HSE06 gives a defect pair of a Ba substitutional on Hf and a Ti substitutional on Hf in m-HfO₂ (charge -1, spin 1/2, about C1 symmetry, nucleus: Hf with 7 O at 1.98 to 2.31 Å, 2.23 Å from the atom with the most spin) (remark: this charge is never the stable one; the isotropic part lacks core polarization) an A_iso(¹⁷⁷Hf) of -17.9 MHz and an axial part (A∥ − A_iso)/2 of the ¹⁷⁷Hf hyperfine tensor of 0.58 MHz.